Simulation summary

iron (Fe) in I4/mmm, #139, +4.5% shear deformation between [100] and [001] by SCAN → density of states within about 0.4 eV of the Fermi level 1.056 states/eV per atom, largest spin moment on one atom 2.186 μB [lab value: unstrained Fe (fcc, Fm-3m): ordered moment = 0.7 μB (for Fe, metastable fcc phase)]
YBi2 in Cmce by DFT-PBE → density of states within about 0.4 eV of the Fermi level 0.423 states/eV per atom